low-density a-InGaZnO₄ (ρ = 5.53 g/cm³), H atom (neighbours In at 1.72 Å (which has 4 O); nearest O at 2.46 and 2.97 Å) at interstitial H (charge -1; as H on metal; nearest metals In at 1.7 Å, Zn at 2.7 Å, In at 2.7 Å, Zn at 3.9 Å and Ga at 3.9 Å) by LAK on r²SCAN geometries (remark: such values missed their lab check, which had only other elements; a learned potential made the glass; usually not the lowest form at this charge; includes a lasting rearrangement of the glass) -> quadrupole coupling C_Q of ²H 0.059 MHz, field-gradient asymmetry η 0.07
gas-phase dissociative ionization e⁻ + SiMe3Et → SiMe2Et⁺ + CH3 + 2 e⁻ by PBE0-D3(BJ)//ωB97X-D3(BJ) (remark: not checked against measurements) -> thermochemical threshold energy at 0 K 9.94 eV
a-SiO₂ with a surface OH coverage of 4.1 per nm², reaction O-[C5H15N2Si]* + Hf(NMe2)4 → O-Hf(NMe2)3* + [C5H15N2Si]NMe2 (Hf(NMe2)4 = tetrakis(dimethylamido)hafnium) at a full inhibitor layer of tris(dimethylamino)(methyl)silane (bound by SiMe(NMe2)3 + H* → SiC5H15N2* + C2H7N; 1.4 per nm²), in-plane cell area 1.45 nm² by optB88-vdW//r²SCAN+rVV10 (remark: not checked against measurements; one patch of a glass that a learned potential made; the slab has a lower form) -> reaction energy (from the separated reactants to the adsorbed products) -0.47 eV
second transition state in the aqueous cleavage of the Si-C bond of Si(OH)3-CH(SiH3)2 (a cluster model of SiC or SiCO) by F⁻, 3 further explicit waters, etchant at 1 mol/L, associative path; at this point: Si-C breaks and H transfer by B3LYP-D4/C-PCM -> Si-C distance (bond to the leaving group) 2.851 Å, magnitude of the imaginary frequency 175 cm-1
gaseous TaCl4(OEt), name: tetrachloro(ethoxo)tantalum by ωB97X-D3(BJ) -> zero-point energy 2.077 eV
the gas-phase silylation Rh(hfac)(CO)2 + Si2H6 → Rh(SiH3)(CO)2 + SiH3OC(CF3)(CHC(CF3)(O)), hfac: hexafluoroacetylacetonate by PBE0-D3(BJ)//ωB97X-D3(BJ) (remark: not checked against measurements) -> transition-state enthalpy at 298 K (relative to the separated reactants, singlet path, step 1 of 2) 65.3 kJ/mol
bare Mo(110) surface, reaction [C2H5O]* + HfCl4 → Cl* + [C2H5O]HfCl3 at a full inhibitor layer of ethanol (bound by EtOH → C2H5O* + ½ H2; 5.9 per nm²), in-plane cell area 1.54 nm² by r²SCAN+rVV10 (remark: not checked against measurements) -> reaction energy (from the separated reactants to the adsorbed products) -1.35 eV
substitutional I on one Si site 4.1 Å below the Si-terminated NbSi₂(101̄2) surface by BEEF-vdW on rescaled rev-vdW-DF2 geometries (remark: the same calculation in rev-vdW-DF2 missed its lab check on pure metals) -> substitution energy (I taken from gaseous HI minus ½ H2, Si returned to solid Si) 3.37 eV
plasma-free, thermal ALD of TiSi₂ on the Si-terminated (111) face of its C54 polymorph, dosing Ti(CH₃CH(CH₃)O)4 before SiH₂Cl₂, doses: 10 Pa for 2 s then 100 Pa for 10 s, with 5 s purges by a mean-field microkinetic model on RPBE//rev-vdW-DF2 (worse than guessing on published processes) (remark: this model missed its lab check; the model has no sink for the precursor's carbon, so any that stays limits growth; saturation is unsure, as dense layers rebuild the surface; no growth of TiSi2; that may be false, as this functional puts deposition too far uphill) -> net Si growth per cycle (100 °C) 0.00 atoms/nm², net Ti growth per cycle (100 °C) 0.00 atoms/nm², net Si growth per cycle (300 °C) 0.00 atoms/nm², net Ti growth per cycle (300 °C) 0.00 atoms/nm², net Si growth per cycle (400 °C) 0.00 atoms/nm², net Ti growth per cycle (400 °C) 0.00 atoms/nm²
zinc-blende GaP (F-43m), O on P's site next to Zn on Ga's site, charge 0, C3v symmetry, local vibrational mode: the highest of 2, 2-fold degenerate by HSE06 at r²SCAN's lattice (remark: may lie within the host's longitudinal optical band) -> harmonic wavenumber (64-site cell, one k-point) 427 cm-1
amorphous Al2O3 with 7.2 F per nm², ligand transfer F* + BCl3 → Cl* + BFCl2, which hands Cl to a top Al atom (originally bonded to 2 O and 2 F), 1.11 nm² cell by transition-state theory on HSE06-D3(BJ)//r²SCAN+rVV10 (remark: r2SCAN+rVV10 missed its lab check on barriers; a barrierless path may exist; a lower path may exist; one patch of a glass that a learned potential made; the surface is metastable, as it has a lower form) -> log10 of the rate of crossing the barrier in s⁻¹ (from the gas at 1 Torr, per free site, 150 °C) 4.3, log10 of the rate of crossing the barrier in s⁻¹ (from the gas at 1 Torr, per free site, 250 °C) 3.8, log10 of the rate of crossing the barrier in s⁻¹ (from the gas at 1 Torr, per free site, 350 °C) 3.4, log10 of the rate constant of crossing the barrier in s⁻¹ (from the adsorbed state, 150 °C) 9.3, log10 of the rate constant of crossing the barrier in s⁻¹ (from the adsorbed state, 250 °C) 9.8, log10 of the rate constant of crossing the barrier in s⁻¹ (from the adsorbed state, 350 °C) 10.2
α-GaN, Ca–H complex (Ca_Ga–Hᵢ), total magnetic moment 1 μB for q = +1 and 0 μB for q = 0 by HSE (remark: from an extrapolated curve; such barriers missed their lab check, and real ones can be far lower) -> classical capture barrier from the configuration-coordinate curves (hole capture at charge 0) 0.12 eV, Marcus capture barrier (hole capture at charge 0) 0.12 eV
a-InGaO (In:Ga = 1:1), O atom (bonded to 2 In and 2 Ga at 1.90 to 2.37 Å), melt-quench model no. 4, without defects by HSE06 on r²SCAN geometries (remark: such values missed their lab check; a learned potential made the glass) -> quadrupole coupling C_Q of ¹⁷O 2.68 MHz
1 ML H(fcc)/Ru(0001), surface Ru atom (bonded to 3 H and 9 Ru, and to S of the adsorbate; 0.1 Å above the adsorbate-free surface's top heavy atom; one of 3 alike) beside adsorbed atomic S, adsorption density 0.99 nm⁻² by r²SCAN+rVV10 -> shortest bond length Ru-H 1.82 Å, longest bond length Ru-H 1.91 Å, shortest bond length Ru-Ru 2.69 Å, longest bond length Ru-Ru 2.75 Å, bond length Ru-S (to the adsorbate) 2.30 Å
RhAl (Pm3̄m), H interstitial by RPBE + defect scattering theory (remark: not checked against measurements) -> residual resistivity in the dilute limit 6.34 μΩ cm per at.%
N-Si2Ga dangling bond near the polar Al₀.₂₅Ga₀.₇₅N/Si₃N₄ interfaces, 1.1 Å into the amorphous Si3N4 from interface 1, the metal face, (0001), of Al0.25Ga0.75N against Si3N4, total charge 0, reaction: N-H + H′2 → N-H′ + HH′ by HISS (remark: one path at one site in one model; an end point may not be fully relaxed; the path dips below its start; not checked against measurements) -> reaction energy (final less initial state) -0.20 eV
hydroxylated m-ZrO₂(1̄11) at a bridging OH coverage of 4.5 nm⁻², O atom (in HO2; bonded to O, and to 2 Zr of the surface; accepting an H bond from O) of reacted H2O2 (split into HO2 (on Zr) and H (on O)), adsorption density 0.75 nm⁻² by PBEsol ΔSCF on r²SCAN+rVV10 geometries (remark: not checked against measurements; other products may be lower; less sure, as electrons probably drifted into a level that the hole pulls down) -> core-level O 1s binding-energy shift (relative to O bonded to H and O in gaseous H2O2) -3.98 eV
dissociation step *Al(CH₂CHCH₂)(CH₃) → *Al(CH₂CHCH₂) + *CH₃ on the (110) facet of NiAl terminated by both Al and Ni by r²SCAN+rVV10//rev-vdW-DF2 (remark: this method puts whole depositions too far uphill) -> reaction energy (each species adsorbed separately) 0.37 eV
interstitial N at the coincidence interface of Al-terminated θ-CuAl2(001) with TiN(001), energetically preferred site, 0.72 nm² of interface per solute atom, 1:4 surface cells matched at 0°, mismatch strain of 0.3% and 0.3% taken up by TiN by r²SCAN (remark: an idealized interface, with no sites tried inside the TiN) -> shortest N-Al distance from the solute 1.95 Å, shortest N-Ti distance from the solute 2.00 Å, Bader charge of the N solute -2.42 e, Voronoi volume of the N solute 9.5 Å³
Ta (Im-3m), (3 2 -1) surface, unreconstructed, vicinal to (110) by RPBE on rescaled PBEsol geometries (remark: not checked against measurements) -> surface energy 2.46 J/m²
B4 ZnO, Al at the Zn position, defects of charge +1 at 1×10²⁰ cm⁻³, no scattering by free electrons or holes, mean over crystal directions by HSE06 (partly with r²SCAN force constants) + T-matrix and Boltzmann transport (remark: the same calculation in r2SCAN missed its lab check on dopants that give free carriers; the defect's scattering is probably a little low) -> reduction of the lattice thermal conductivity at 300 K 16 %, added thermal resistivity at 300 K 3.5 m K/kW
a-HfO₂ with a surface OH coverage of 6.7 per nm², reaction GaMe3 → GaMe2* + Me* (GaMe3 = trimethylgallium), 1.19 nm² slab cell, gas phase at 10 Pa by transition-state theory on HSE06-D3(BJ)//r²SCAN+rVV10 (remark: r2SCAN+rVV10 missed its lab check on sticking probabilities; one patch of a glass that a learned potential made; the product can fall back, so it assumes a further step that takes 1 s; with estimated vibrations) -> log10 of the net rate per site in s⁻¹, ignoring competing reactions (150 °C) -4.3, log10 of the net rate per site in s⁻¹, ignoring competing reactions (250 °C) -6.1, log10 of the net rate per site in s⁻¹, ignoring competing reactions (350 °C) -7.5, log10 of the net rate per site in s⁻¹, ignoring competing reactions (450 °C) -8.6
pseudomorphic Al₀.₂₅Ga₀.₇₅N layer on a GaN(0001) substrate, Ga atom (bonded to 4 N at 1.89 to 2.33 Å and 1 H at 1.94 Å; bonded to the added H; 1.7 Å into the Al0.25Ga0.75N from the interface at the N face (000-1) of GaN) at interstitial H (charge +1; 0.2 Å into the GaN from the interface at the N face (000-1) of GaN) in a stack by PBEsol ΔSCF on HSE06 geometries (remark: atoms' shifts narrowly missed their lab check; one small model of the interface; the alloy is an ordered stand-in; includes this model's interface dipole) -> core-level Ga 2p binding-energy shift (relative to the mean line inside the GaN without the defect) 1.08 eV, initial-state part of the Ga 2p shift (relative to the mean line inside the GaN without the defect) 1.18 eV, final-state (screening) part of the Ga 2p shift (relative to the mean line inside the GaN without the defect) -0.10 eV
non-crystalline Si₃N₄ with 4.3 surface NH₂ and 4.3 surface NH per square nanometer, reaction NH2* + CF3C2H4SH → C3H4F3S* + NH3, in-plane cell area 1.16 nm² by HSE06-D3(BJ)//r²SCAN+rVV10 (remark: r2SCAN+rVV10 missed its lab check on barriers; its edge-sharing tetrahedra may be unusually reactive; one patch of a glass that a learned potential made; the slab has a lower form) -> activation barrier (from the adsorbed state) 0.92 eV, transition-state energy (relative to the separated reactants) 0.06 eV
Cu (Fm3̄m), silicon as a solute on the (100) face, unreconstructed vicinal (9 1̄ 1) surface, steps along [011], terrace width 11.4 Å, one Si per 7.6 Å of step length, relative to Si substituting for a surface-layer Cu atom at the terrace center by r²SCAN+rVV10 on rescaled PBEsol geometries (remark: not checked against measurements) -> site energy (in place of a step-edge Cu atom) -0.15 eV, site energy (in place of a top-layer Cu atom at the step's foot) 0.05 eV, site energy (attached to the step as an adatom, with the extra Cu atom at the bulk's energy) 0.23 eV, site energy (as an adatom on the terrace, with the extra Cu atom at the bulk's energy) 0.59 eV
a-InGaO (In:Ga = 3:1), O atom (of those within 4 Å) whose 1s level changes most at an O vacancy (charge +2) by r²SCAN with a full core hole (remark: such values missed their lab check; a learned potential made the glass; some sites include a lasting rearrangement of the glass) -> shift of the onset of the O K-edge absorption (relative to the same atom without the defect, mean over the 5 sites where it's bonded to 2 In and 1 Ga) -0.17 eV, shift of the onset of the O K-edge absorption (relative to the same atom without the defect, mean over the 4 sites where it's bonded to 3 In and 1 Ga) -0.04 eV, shift of the onset of the O K-edge absorption (relative to the same atom without the defect, mean over the 4 sites where it's bonded to 4 In) -0.19 eV, shift of the centroid of the O K-edge absorption (relative to the same atom without the defect, mean over 16 sites) -0.07 eV, shift of the centroid of the O K-edge absorption (relative to the same atom without the defect, lowest of 16 sites) -0.43 eV, shift of the centroid of the O K-edge absorption (relative to the same atom without the defect, highest of 16 sites) 0.41 eV
isolated system of one neutral chlorine atom and one neutral gallium atom, Φ = V/V_C, with V_C the bare-nucleus Coulomb repulsion, lowest electronic state found by scalar-relativistic r²SCAN (remark: not checked against measurements) -> screening function (0.2 Å apart) 0.261, screening function (0.25 Å apart) 0.202, screening function (0.3 Å apart) 0.156, screening function (0.35 Å apart) 0.123, screening function (0.4 Å apart) 0.0992, screening function (0.45 Å apart) 0.0817
AuAl₂ (Fm3̄m), (111) cleavage, fluorite structure, cleaved between atomic layers 1.73 Å apart, both surfaces Al-terminated by PBEsol on rescaled r²SCAN geometries (remark: not checked against measurements) -> relaxed work of separation (both faces together, in the 1×1 cell) 2.45 J/m², rigid work of separation (both faces together, unrelaxed) 2.50 J/m², peak traction (in rigid separation, estimated at r2SCAN's peak opening) 17.0 GPa
an O vacancy holding two H in amorphous In-Ga-Zn oxide (In:Ga:Zn = 10:1:1) by r²SCAN (remark: a learned potential made the glass; not checked against measurements; in r2SCAN it would probably ionise first at some sites) -> standard deviation over sites of the lowest single-hop barrier (charge 0, H moves among the metals) 0.28 eV
isolated system of one neutral phosphorus atom and one neutral thallium atom, lowest electronic state found, unrestricted calculation by scalar-relativistic r²SCAN -> net number of unpaired spins (1.4 Å apart) 0.00, net number of unpaired spins (1.5 Å apart) 0.00, net number of unpaired spins (1.6 Å apart) 0.00, net number of unpaired spins (1.8 Å apart) 0.00, net number of unpaired spins (2 Å apart) 2, net number of unpaired spins (2.2 Å apart) 2
gaseous GaMe2(NMe2) by PBE0-D3(BJ) -> dipole moment 0.16 D, HOMO energy -5.98 eV, calculated HOMO-LUMO gap 5.65 eV, zero-point energy 402.9 kJ/mol, standard entropy at 298 K 411 J/(mol K), harmonic wavenumber of the strongest infrared band 2968 cm-1
diamond cubic Si (Fd-3m), C on Si's site next to Pt on Si's site, charge -1, spin 1/2, about Cs symmetry, nucleus: Si with 4 Si at 2.35 to 2.37 Å, 3.8 Å from the atom with the most spin, mean of 2 alike by PBEsol on HSE06 geometries (remark: the isotropic part lacks core polarization) -> isotropic ²⁹Si hyperfine coupling a -24.6 MHz, axial ²⁹Si hyperfine coupling b (A∥ = a + 2b) -2.30 MHz